Computed values

HSE06 + one-dimensional multiphonon theory gives the S(O) defect in monoclinic hafnium oxide (3-fold Hf-coordinated O site, mean distance 2.08 Å, total magnetic moment 0 μB for q = +8 and 1 μB for q = +7) (remark: it has rearranged away from the named sites; the same atoms are lower as another defect; one charge is never the lowest (negative U); an unsure charge correction; the carrier changes its orbital on the way; one vibration describes it poorly; from an extrapolated curve; near or past the s-wave limit, so it only shows fast capture; such values missed their lab check badly, and real capture can be far faster) a direct multiphonon electron capture cross-section at 300 K, charge state +8 of 4.7e-13 cm², a direct multiphonon electron capture cross-section at 150 K, charge state +8 of 9.6e-13 cm², a direct multiphonon electron capture cross-section at 450 K, charge state +8 of 2.9e-13 cm², a nonradiative electron capture coefficient at 300 K, direct multiphonon emission, for a center initially in charge state +8 of 4.4e-06 cm³/s and an activation energy of the electron capture cross-section near 300 K, charge state +8 of -0.03 eV.